{"formula": "USc2Cs3Se6", "sg": "C2/m, No. 12", "xc": "r2SCAN+rVV10", "volume per atom [A^3/atom]": 30}
{"formula": "RhSi", "sg": "Pnma, No. 62", "xc": "r2SCAN", "Fermi-level density of states [per eV per atom]": 0.27}
{"formula": "GaCoCu2O4", "sg": "P-3m1, No. 164", "xc": "r2SCAN+U", "splitting of the top two valence bands [eV]": 0.00}
{"formula": "Bi3AsSe2", "sg": "C2/c, No. 15", "xc": "r2SCAN+rVV10", "spectral reflectance R(λ) at 450 nm [%]": 78, "spectral reflectance R(λ) at 550 nm [%]": 77, "spectral reflectance R(λ) at 633 nm [%]": 74, "spectral reflectance R(λ) at 650 nm [%]": 73}
{"formula": "Fe4TaY", "sg": "F-43m, No. 216", "xc": "r2SCAN", "volume per atom [A^3/atom]": 15}
{"formula": "Li2GeSeS2", "sg": "Cmc2_1, No. 36", "xc": "r2SCAN", "principal component of the electric field gradient at the lithium site [×10²¹ V/m²]": 0.107, "EFG asymmetry parameter η at the Li site": 0.19, "Li quadrupolar coupling magnitude [MHz]": 0.103, "highest nuclear quadrupole resonance frequency of lithium [MHz]": 0.052, "principal component of the electric field gradient at the germanium site [×10²¹ V/m²]": -9.01, "EFG asymmetry parameter η at the Ge site": 0.78}
{"formula": "InWO4F", "sg": "C2/m", "xc": "r2SCAN", "mean Bader charge on indium atoms [e]": 2.16, "mean Bader charge on tungsten atoms [e]": 3.01, "mean Bader charge on oxygen atoms [e]": -1.11, "mean Bader charge on fluorine atoms [e]": -0.75}
{"formula": "RuMg2H4", "sg": "Cmcm, No. 63", "xc": "r2SCAN", "mean Bader charge on magnesium atoms [e]": 1.64, "mean Bader charge on ruthenium atoms [e]": -1.06, "mean Bader charge on hydrogen atoms [e]": -0.56}
{"formula": "Mo4Nb2Si5", "sg": "Ibam, No. 72", "xc": "r2SCAN", "imaginary part of the dielectric constant due to interband transitions at 0.5 eV": 104, "imaginary part of the dielectric constant due to interband transitions at 0.75 eV": 58, "imaginary part of the dielectric constant due to interband transitions at 1 eV": 36, "imaginary part of the dielectric constant due to interband transitions at 1.25 eV": 27, "imaginary part of the dielectric constant due to interband transitions at 1.5 eV": 23, "imaginary part of the dielectric constant due to interband transitions at 2 eV": 21}
{"formula": "Fe4YBaO7", "sg": "P2_1, No. 4", "xc": "r2SCAN+U", "saturation magnetisation μ_0M_s [T]": 0.064}
{"formula": "NaLaSe2O8", "sg": "P-1, No. 2", "xc": "r2SCAN", "mean Bader charge on sodium atoms [e]": 0.92, "mean Bader charge on lanthanum atoms [e]": 2.33, "mean Bader charge on selenium atoms [e]": 2.98, "mean Bader charge on oxygen atoms [e]": -1.15}
{"formula": "Mn3Fe", "sg": "Cmcm", "xc": "r2SCAN", "calculated density [g/cm³]": 6.99}
{"formula": "HgRaBr4", "sg": "I4_1/amd, No. 141", "xc": "r2SCAN+rVV10", "me* (∥ ab) [m₀]": 0.41, "effective mass of electrons along the crystallographic c axis [m₀]": 0.26}
{"formula": "Ir2V2Y", "sg": "I4/mmm, No. 139", "xc": "r2SCAN", "L*": 77, "CIE 1976 a* coordinate": -3, "CIELAB b*": 10, "chroma C*": 11}
{"formula": "Pt2Ni", "sg": "Pnma, No. 62", "xc": "r2SCAN", "dNN(Ni–Pt) [Å]": 2.61}
{"formula": "Mg8ZnIn2", "sg": "Immm", "xc": "r2SCAN", "principal component of the electric field gradient at the zinc site [×10²¹ V/m²]": -2.13, "EFG asymmetry parameter η at the Zn site": 0.53, "Zn quadrupolar coupling magnitude [MHz]": 6.30, "highest nuclear quadrupole resonance frequency of zinc [MHz]": 1.80, "principal component of the electric field gradient at the indium site [×10²¹ V/m²]": -2.33, "EFG asymmetry parameter η at the In site": 0.59}
{"formula": "Cs3O3N", "sg": "I4cm, No. 108", "xc": "HSE06", "calculated electronic band gap [eV]": 1.2}
{"formula": "NbCaSbO6", "sg": "P-31c, No. 163", "xc": "r2SCAN", "volume per atom [A^3/atom]": 13}
{"formula": "Sm3InS6", "sg": "Pnnm", "xc": "r2SCAN", "dNN(In–S) [Å]": 2.45, "dNN(Sm–S) [Å]": 2.78}
{"formula": "PdFeNb2", "sg": "P4/mmm, No. 123", "xc": "r2SCAN", "E_form [eV/atom]": -0.1}
{"formula": "NbMg2B6", "sg": "P6/mmm, No. 191", "xc": "r2SCAN", "average interband dielectric loss factor ε″ over the 800–2500 nm band": 7.4}
{"formula": "YLuBa3S6", "sg": "R-3c, No. 167", "xc": "r2SCAN+rVV10", "splitting of the top two valence bands [eV]": 0.00}
{"formula": "AlMnCoO4", "sg": "P4_122, No. 91", "xc": "r2SCAN+U", "opposite-spin valence band edge below the VBM [eV]": 1.42, "fully spin-polarised energy range at the bottom of the conduction band [eV]": 2.06}
{"formula": "stibnite-type BiSbSe3", "xc": "r2SCAN+rVV10", "second-order elastic constant C11 [GPa]": 31.6, "second-order elastic constant C12 [GPa]": 18.1, "second-order elastic constant C13 [GPa]": 17.1, "second-order elastic constant C22 [GPa]": 78.9, "second-order elastic constant C23 [GPa]": 26.0, "second-order elastic constant C33 [GPa]": 63.8}